Simulation summary

[DFT (r2SCAN)] rhombohedral Sc12Ni6Bi intermetallic (R-3): principal plasma energy ratio ħω_p,mid/ħω_p,max = 0.84, fraction of incident solar radiation absorbed by a flat surface = 45 %, visible light transmittance of a film 10 nm thick = 23 %, −ε1/ε2 at 633 nm = 0.00, reflectivity R(λ = 633 nm) = 50 %, reflectance contrast between polarisations at 633 nm = 3 points
[DFT (r2SCAN)] orthorhombic Sc3PS2 (Immm): line resistivity at 8 nm linewidth and 300 K (square cross-section, r2SCAN with any spin-orbit coupling correction) = 24.6 μΩ cm, Drude relaxation time at 300 K (r2SCAN, with any spin-orbit correction) = 9.8 fs, phonon-limited resistivity at 77 K from the Ziman formula (r2SCAN, including any spin-orbit correction) = 1.93 μΩ cm, plasma energy ħω_p calculated with r2SCAN, including any SOC shift = 5.17 eV, phonon-limited TCR at 300 K (r2SCAN, including any SOC correction) = 0.388 % per K, ratio of worst-direction to best-direction resistivity in r2SCAN, after any SOC correction = 1.51
[r2SCAN, from the optical spectrum] ZrTi3N (Pm-3m): ħω_p (Drude) = 4.08 eV
[Meep, on r2SCAN+rVV10 with the gap of HSE06] orthorhombic CdAlSbS (Pmn2_1): metalens zone efficiency at 633 nm = 61.8 %
[hybrid DFT (HSE06)] stannite Cu2BeSnS4: theoretical smallest direct gap = 1.17 eV
[DFT (r2SCAN)] alpha-Sr2VO4 (remark: the magnetic order is undecided): magnetic moment = 0.1 μ_B/atom
[DFT (r2SCAN)] chalcopyrite silver indium sulfide (I-42d): BTE-calculated LTC along the a axis at 300 K using r2SCAN = 0.94 W m-1 K-1, lattice thermal conductivity along the b axis at 300 K (BTE, r2SCAN) = 0.94 W m-1 K-1, κL along c at 300 K (r2SCAN-BTE) = 1.00 W m-1 K-1, phonon MFP at 50% of cumulative κL at 300 K from the Boltzmann transport equation with r2SCAN = 20.6 nm, average lattice thermal conductivity κL at 300 K without isotope scattering (Boltzmann transport equation, r2SCAN) = 0.96 W m-1 K-1, four-phonon contribution to the total scattering rate of heat-carrying phonons at 300 K (BTE, r2SCAN) = 37.7 %
[hybrid DFT (HSE06)] rhombohedral Pb4RhSb3O13 (R3m): theoretical Eg = 1.4 eV
[r2SCAN+U] trigonal Cu3Mg(OH)6Cl2 (P-3m1): heat of formation = -1.3 eV atom⁻¹
[DFT (r2SCAN)] orthorhombic molybdenum manganese boride Mo3Mn3B8 (Pmm2): heat of formation = -0.4 eV atom⁻¹
[phonons alone in r2SCAN, at 300 K] L12 Ni3Ge, spin-orbit: if heavy: ρph(300 K) from r2SCAN with any SOC correction = 37.27 μΩ cm, conduction-electron mean free path at 300 K calculated with r2SCAN plus any correction for spin-orbit interaction = 10.4 nm
[DFT (r2SCAN)] cubic CaBe13 intermetallic (Fm-3c): magnetic moment = 0.0 μ_B/atom
[hybrid DFT (HSE06)] monoclinic Cu2CdSiSeS3 (Cm): theoretical Eg = 2.1 eV
[Boltzmann equation in r2SCAN+rVV10] monoclinic Hg2Cd2TeSe3 (C2): mean relative phonon linewidth at 300 K (BTE, r2SCAN) = 8.48 %
[DFT (r2SCAN)] trigonal silver indium gallium oxide Ag2InGaO4 (P-3m1): mass per unit volume = 7.23 g cm⁻³, energy above the convex hull of competing phases = 49 meV/atom, atomisation energy per atom = 4.08 eV atom⁻¹
[r2SCAN+rVV10] tetragonal BaCdBi2 intermetallic (I4/mmm), (107) surface: E_surf = 0.7 J m⁻²